First-principles data

With DFT-HSE06, we obtain for the monoclinic I4 In2 Sr1(100) surface (#12) (6.1 Å thin film) a surface energy of 0.03 J/m². Calculations on the monoclinic Au1 Ni3 Sn3(010) surface (#8) (4.0 Å thin film) with DFT-PBEsol yield a surface energy of 1.24 J/m². With DFT-HSE06, we obtain for the rhombohedral Cu2 Ga1 Ni1 Sc4(11-20) surface (#166) (11.4 Å thin film) (remark: doubtful: it includes the strain energy of another functional's geometry) a surface energy of 1.36 J/m². With BLYP, we obtain for the (010) surface of Co2Pt2Cu (Imm2) (7.2 Å film) (remark: doubtful: it includes the strain energy of another functional's geometry) a surface energy of 1.45 J/m². With DFT (LDA), we obtain for the trigonal Ag1 Cu2(11-20) surface (#164) (4.0 Å thin film) a surface energy of 1.94 J/m². Calculations on the hexagonal ordered Ba0.5Ca0.5As(11-20) surface (#187) (14.2 Å thin film) with rev-vdW-DF2 (remark: doubtful: it includes the strain energy of another functional's geometry) yield a surface energy of 0.86 J/m². Calculations on the ilmenite-type zinc metagermanate(10-11) surface (#148) (12.4 Å thin film) with DFT-HSE06 yield a surface energy of 1.38 J/m². With DFT-r2SCAN, we obtain for the orthorhombic Cd3 Mg2 Se2 Te3(100) surface (#44) (8.9 Å thin film) (remark: doubtful: the cells may differ in a second way, such as a distortion that only some of them made, so their differences needn't come from the stated change) a surface energy of 0.33 J/m².